Task: estimate the HSE06 on r²SCAN+rVV10 geometries result for rock salt-type AlN:Er (4.17% of cations) (0 GPa, Al₄₆Er₂N₄₈ quasirandom supercell, single configuration) (remark: the same calculation in r2SCAN+rVV10 missed its lab check).
Answer: energy relative to the wurtzite phase 321.6 meV per formula unit

Task: estimate the DFT (LDA) result for cubic zinc-blende AlN with 33.3% of the cations substituted by Dy (0 GPa, Al₃₂Dy₁₆N₄₈ quasirandom supercell, single configuration) (remark: not checked against measurements).
Answer: energy relative to the wurtzite phase 90.4 meV per formula unit

Q: What does DFT (r2SCAN) give for zinc blende AlN with Y on 16.7% of the cation sites (stress-free, one quasi-random Al40Y8N48 cell) (remark: not checked against measurements)?
A: The energy relative to the wurtzite phase is 81.8 meV per formula unit.

Q: What does DFT (r2SCAN) give for sphalerite-type Zn₀.₆₇Mg₀.₃₃O with Ga occupying 12.5% of the cation sublattice and compensating vacancies occupying 6.25% of it (0 GPa, Zn₂₃Mg₁₆Ga₆O₄₈ quasirandom supercell, single configuration) (remark: not checked against measurements)?
A: The energy relative to the wurtzite phase is 43.1 meV per formula unit.

Task: estimate the HSE06 on r²SCAN+rVV10 geometries result for layered hexagonal (held flat) AlN with compensating vacancies on 2.08% of the cation sites and compensating vacancies on 2.08% of the N sites (no applied stress or strain, modeled with an Al₄₇N₄₇ cell) (remark: not checked against measurements).
Answer: energy relative to the wurtzite phase 165.2 meV per formula unit

Q: What does HSE06 on r²SCAN+rVV10 geometries give for zinc blende AlN co-doped with 33.3% Ca and 16.7% Ta on the cation sites (0 GPa, Al₂₄Ca₁₆Ta₈N₄₈ quasirandom supercell, single configuration) (remark: not checked against measurements)?
A: The energy relative to the wurtzite phase is 68.7 meV per formula unit.

Task: estimate the DFT (LDA) result for GaN, layered hexagonal, buckling suppressed by constraint, cation-site dopants Zn (4.17%) and Zr (4.17%) (0 GPa, Ga₄₄Zn₂Zr₂N₄₈ quasirandom supercell, single configuration) (remark: not checked against measurements).
Answer: energy relative to the wurtzite phase 421.4 meV per formula unit

Task: estimate the DFT (LDA) result for AlN, layered hexagonal, buckling suppressed by constraint, cation-site dopants Zn (12.5%) and Si (12.5%) (0 GPa, Al₃₆Zn₆Si₆N₄₈ quasirandom supercell, single configuration) (remark: not checked against measurements).
Answer: energy relative to the wurtzite phase 250.3 meV per formula unit

Task: estimate the r²SCAN+rVV10 result for cubic zinc-blende AlN with 50% of the cations substituted by Sc (0 GPa, Al₂₄Sc₂₄N₄₈ quasirandom supercell, single configuration) (remark: not checked against measurements).
Answer: energy relative to the wurtzite phase 151.9 meV per formula unit

Q: What does DFT (PBEsol) give for vacancy-compensated Ge-doped Al₀.₇₅Sc₀.₂₅N in the layered hexagonal phase, kept flat, with 12.5% Ge and 4.17% vacancies per cation site (0 GPa, Al₂₈Sc₁₂Ge₆N₄₈ quasirandom supercell, single configuration) (remark: not checked against measurements)?
A: The energy relative to the wurtzite phase is 116.4 meV per formula unit.

Task: estimate the DFT (r2SCAN) result for rock salt-type AlN:Cr (50% of cations) (0 GPa, Al₂₄Cr₂₄N₄₈ quasirandom supercell, single configuration) (remark: the same calculation in r2SCAN+rVV10 missed its lab check; an electronic state is unsure; a structure has almost no gap, so the k-mesh may be too coarse; sensitive to the k-mesh or electronic state).
Answer: energy relative to the wurtzite phase -203.7 meV per formula unit

Task: estimate the HSE06 on r²SCAN+rVV10 geometries result for GaN, layered hexagonal, buckling suppressed by constraint, cation-site dopants Mg (4.17%) and Ti (4.17%) (0 GPa, Ga₄₄Mg₂Ti₂N₄₈ quasirandom supercell, single configuration) (remark: not checked against measurements).
Answer: energy relative to the wurtzite phase 427.1 meV per formula unit

Task: estimate the HSE06 on r²SCAN+rVV10 geometries result for layered hexagonal (held flat) GaN with Ca on 12.5% of the cation sites and Zr on 12.5% of the cation sites (stress-free, one quasi-random Ga36Ca6Zr6N48 cell) (remark: not checked against measurements).
Answer: energy relative to the wurtzite phase 283.9 meV per formula unit

Q: What does DFT (PBEsol) give for layered hexagonal (held flat) AlN with Be on 12.5% of the cation sites and compensating vacancies on 4.17% of the N sites (stress-free, one quasi-random Al42Be6N46 cell) (remark: not checked against measurements)?
A: The energy relative to the wurtzite phase is 174.3 meV per formula unit.

Task: estimate the DFT (r2SCAN) result for cubic zinc-blende GaN with 12.5% of the cations substituted by B (0 GPa, Ga₄₂B₆N₄₈ quasirandom supercell, single configuration) (remark: not checked against measurements).
Answer: energy relative to the wurtzite phase 1.0 meV per formula unit

Q: What does r²SCAN+rVV10 give for rock salt-type GaN:Dy (8.33% of cations) (0 GPa, Ga₄₄Dy₄N₄₈ quasirandom supercell, single configuration) (remark: this method missed its lab check)?
A: The energy relative to the wurtzite phase is 756.7 meV per formula unit.